Calculated properties

crystal, case, theory, remark, result
a-SiO2 slab with 4.1 surface OH per nm², "aniline adsorbed, simulation cell cross-section 1.45 nm²", transition-state theory on ωB97M-V//r²SCAN+rVV10, not checked against measurements; one patch of a glass that a learned potential made; the slab has a lower form, "Arrhenius E_des for intact molecular desorption at 250 °C 1.06 eV; lg(k_des/s⁻¹), molecular desorption, T = 150 °C 4.7; lg(k_des/s⁻¹), molecular desorption, T = 250 °C 7.1; lg(k_des/s⁻¹), molecular desorption, T = 350 °C 8.7; lg(k_des/s⁻¹), molecular desorption, T = 450 °C 9.9"
a-Al2O3 slab with 7.2 surface OH per nm², "isopropoxodimethylaluminium adsorbed on a full inhibitor layer of acetic acid (bound by AcOH + OH* → C2H3O2* + H2O; 5.4 per nm²), simulation cell cross-section 1.11 nm²", transition-state theory on r²SCAN+rVV10, not checked against measurements; one patch of a glass that a learned potential made; the reference layer relaxed to a lower form; the slab has a lower form; with estimated vibrations, "Arrhenius E_des for intact molecular desorption at 250 °C 1.44 eV; base-10 logarithm of the Arrhenius A factor for non-dissociative desorption in s⁻¹ at 250 °C 22.8; lg(k_des/s⁻¹), molecular desorption, T = 150 °C 5.6; lg(k_des/s⁻¹), molecular desorption, T = 250 °C 8.9; lg(k_des/s⁻¹), molecular desorption, T = 350 °C 11.1"
amorphous Si3N4 surface with 4.3 NH2 nm⁻² and 4.3 NH nm⁻², "tricarbonyl(trimethylenemethane)ruthenium adsorbed on a full inhibitor layer of acetylacetone (enol) (bound by Hacac + NH2* → C5H7O2* + NH3; 3.4 per nm²), less one molecule per cell,, simulation cell cross-section 1.16 nm²", transition-state theory on optB88-vdW//r²SCAN+rVV10, not checked against measurements; one patch of a glass that a learned potential made; the slab has a lower form; with estimated vibrations, "Arrhenius E_des for intact molecular desorption at 250 °C 0.79 eV; lg(k_des/s⁻¹), molecular desorption, T = 150 °C 8.1; lg(k_des/s⁻¹), molecular desorption, T = 250 °C 9.9; lg(k_des/s⁻¹), molecular desorption, T = 350 °C 11.1"
"W (110), bare", "HfCl4 adsorbed on a full inhibitor layer of butanethiol (bound by BuSH → C4H9* + S* + ½ H2; 2.7 per nm²), less one molecule per cell,, simulation cell cross-section 1.48 nm²", transition-state theory on r²SCAN+rVV10, not checked against measurements; with estimated vibrations, "Arrhenius E_des for intact molecular desorption at 250 °C 2.10 eV; base-10 logarithm of the Arrhenius A factor for non-dissociative desorption in s⁻¹ at 250 °C 18.3; lg(k_des/s⁻¹), molecular desorption, T = 150 °C -6.7; lg(k_des/s⁻¹), molecular desorption, T = 250 °C -1.9; lg(k_des/s⁻¹), molecular desorption, T = 350 °C 1.3"
"Ru (0001), bare", "methoxo(methyl)bis(methylcyclopentadienyl)hafnium adsorbed on a full inhibitor layer of pyridine (bound by pyridine → pyridine*; 2.5 per nm²), simulation cell cross-section 1.57 nm²", transition-state theory on optB88-vdW//r²SCAN+rVV10, not checked against measurements; with estimated vibrations, "Arrhenius E_des for intact molecular desorption at 250 °C 0.93 eV; lg(k_des/s⁻¹), molecular desorption, T = 150 °C 7.7; lg(k_des/s⁻¹), molecular desorption, T = 250 °C 9.8; lg(k_des/s⁻¹), molecular desorption, T = 350 °C 11.2"
amorphous HfO2 with 6.7 OH per nm², "(tert-butyl)phosphine adsorbed, 1.19 nm² cell", transition-state theory on ωB97M-V//r²SCAN+rVV10, not checked against measurements; one patch of a glass that a learned potential made, "Arrhenius E_des for intact molecular desorption at 250 °C 0.95 eV; lg(k_des/s⁻¹), molecular desorption, T = 150 °C 5.6; lg(k_des/s⁻¹), molecular desorption, T = 250 °C 7.8; lg(k_des/s⁻¹), molecular desorption, T = 350 °C 9.2; lg(k_des/s⁻¹), molecular desorption, T = 450 °C 10.3"
"Cu (111), bare", "MoO2Cl2 adsorbed on a full inhibitor layer of ethanol (bound by EtOH → C2H5O* + ½ H2; 4.7 per nm²), less one molecule per cell,, simulation cell cross-section 1.48 nm²", transition-state theory on optB88-vdW//r²SCAN+rVV10, "not checked against measurements; a better pose may have been missed; the inhibitors move aside, over an unknown barrier; with estimated vibrations", "Arrhenius E_des for intact molecular desorption at 400 °C 1.33 eV; lg(k_des/s⁻¹), molecular desorption, T = 250 °C 4.6; lg(k_des/s⁻¹), molecular desorption, T = 400 °C 7.5; lg(k_des/s⁻¹), molecular desorption, T = 550 °C 9.3"
"Mo (110), bare", "trimethylindium adsorbed on a full inhibitor layer of (dimethylamino)trimethylsilane (bound by SiMe3(NMe2) → SiC5H14N* + ½ H2; 2.0 per nm²), simulation cell cross-section 1.54 nm²", transition-state theory on r²SCAN+rVV10, not checked against measurements; with estimated vibrations, "Arrhenius E_des for intact molecular desorption at 250 °C 0.40 eV; base-10 logarithm of the Arrhenius A factor for non-dissociative desorption in s⁻¹ at 250 °C 16.3; lg(k_des/s⁻¹), molecular desorption, T = 150 °C 11.6; lg(k_des/s⁻¹), molecular desorption, T = 250 °C 12.5; lg(k_des/s⁻¹), molecular desorption, T = 350 °C 13.1"
bare Pt(111), "bis(cyclopentadienyl)dimethylhafnium adsorbed, 1.07 nm² cell", transition-state theory on optB88-vdW//r²SCAN+rVV10, "not checked against measurements; a lower, reacted state exists; its electronic state is in doubt", "Arrhenius E_des for intact molecular desorption at 250 °C 1.57 eV; lg(k_des/s⁻¹), molecular desorption, T = 150 °C 1.1; lg(k_des/s⁻¹), molecular desorption, T = 250 °C 4.6; lg(k_des/s⁻¹), molecular desorption, T = 350 °C 7.0; lg(k_des/s⁻¹), molecular desorption, T = 450 °C 8.8"
O-terminated TiN(111) with 1 ML O on the sites of the next N layer and H on 1/3 of the O atoms, "bis(cyclopentadienyl)dihydridomolybdenum adsorbed, simulation cell cross-section 0.93 nm²", transition-state theory on optB88-vdW//r²SCAN+rVV10, not checked against measurements, "Arrhenius E_des for intact molecular desorption at 250 °C 1.05 eV; lg(k_des/s⁻¹), molecular desorption, T = 150 °C 5.0; lg(k_des/s⁻¹), molecular desorption, T = 250 °C 7.4; lg(k_des/s⁻¹), molecular desorption, T = 350 °C 9.0; lg(k_des/s⁻¹), molecular desorption, T = 450 °C 10.1"
Cu2O(100) with 5.6 bridging OH/nm² (model of native copper oxide), "dicarbonyl(cyclopentadienyl)cobalt adsorbed, simulation cell cross-section 1.43 nm²", transition-state theory on optB88-vdW//r²SCAN+rVV10, not checked against measurements, "Arrhenius E_des for intact molecular desorption at 250 °C 0.72 eV; lg(k_des/s⁻¹), molecular desorption, T = 150 °C 8.5; lg(k_des/s⁻¹), molecular desorption, T = 250 °C 10.2; lg(k_des/s⁻¹), molecular desorption, T = 350 °C 11.3; lg(k_des/s⁻¹), molecular desorption, T = 450 °C 12.1"
a-TiO2 slab with 4.1 surface OH per nm², "MoO2Cl2 adsorbed on a full inhibitor layer of (dimethylamino)trimethylsilane (bound by SiMe3(NMe2) + H* → SiC3H9* + C2H7N; 3.4 per nm²), less one molecule per cell,, simulation cell cross-section 1.46 nm²", transition-state theory on r²SCAN+rVV10, not checked against measurements; one patch of a glass that a learned potential made; with estimated vibrations, "Arrhenius E_des for intact molecular desorption at 400 °C 0.84 eV; base-10 logarithm of the Arrhenius A factor for non-dissociative desorption in s⁻¹ at 400 °C 18.6; lg(k_des/s⁻¹), molecular desorption, T = 250 °C 10.6; lg(k_des/s⁻¹), molecular desorption, T = 400 °C 12.4"